First-principles data

Q: What does B3LYP-D4/C-PCM give for the fourth transition state in the aqueous cleavage of the Ge-Ge bond of Ge(OH)F2-GeH3 (a cluster model of germanium) by HF2⁻ (3 further explicit waters, etchant at 1 mol/L, associative path; at this point: 2 H transfers)?
A: The length of the Ge–Ge bond to the leaving group is 4.757 Å and the imaginary frequency magnitude is 229 cm^-1.

Task: estimate the r2SCAN result for Cl on O's site next to Nb on Zr's site in monoclinic ZrO2 (space group P21/c) (charge -2, on the O site with 3 Zr at 2.05 to 2.16 Å) (remark: such values missed their lab check).
Answer: oxygen 1s initial-state core-level shift (CLS) in binding energy with respect to the pristine crystal, for the one atom with the lower value among 2 inequivalent types 2.1 Å from the center of the defect -0.50 eV, O 1s BE shift vs. defect-free bulk in the initial-state approximation (single atom 2.1 Å from the defect centre, higher-valued of 2 environments at this distance) -0.15 eV, O 1s binding energy shift relative to defect-free bulk in the initial-state approximation (single atom 2.5 Å from the defect centre) -0.12 eV, O 1s binding energy shift relative to defect-free bulk in the initial-state approximation (single atom 2.6 Å from the defect centre) -0.76 eV, O 1s binding energy shift relative to defect-free bulk in the initial-state approximation (single atom 2.8 Å from the defect centre) -0.31 eV and O 1s binding energy shift relative to defect-free bulk in the initial-state approximation (single atom 3.3 Å from the defect centre) -0.22 eV